DFT results

formula & system & functional & smallest Wiberg index between cobalt and a coordinated carboxyl oxygen & max WBI(Co–O_carboxyl) & Wiberg index of the cobalt–water bond \\
\hline
monoanion [Co(C2O4)2(H2O)2]⁻ in water solution & octahedral, singlet, ligand bound by 4 carboxyl O; ligand, in any protonation state: oxalate & ωB97M-V/SMD//B3LYP-D4 with no outer waters & 0.38 & 0.43 & 0.28 \\